[DFT (r2SCAN)] SrCuPu2N4 [Cmcm]: N 2p orbital occupancy per atom = 4.0, mean energy of the filled nitrogen 2p states measured from the Fermi level = -3.05 eV